Computed values

| Crystal | Case | Functional | Defect's donor level, below the conduction-band bottom [eV] | Defect's acceptor level, above the valence-band top [eV] | Defect's deepest level, from the nearer band edge [eV] |
|---|---|---|---|---|---|
| Ruddlesden–Popper Ti3Sr4O10 | Ti-site Al | r2SCAN, against HSE06's band edges | 2.88 | 0.58 | 0.58 |